First-principles data

Crystal; Method; Remark; Computed E_g [eV]; Position of the highest occupied level relative to the bulk valence band edge [eV]; Energy of the lowest empty state relative to the bulk conduction-band edge [eV]
Σ37 (743)[-111] symmetric tilt grain boundary in diamond-cubic Si; HSE06; "from thin grains and few k-points, so it can be tenths of an eV off; may depend on the cell's size"; 1.40; -0.10; 0.16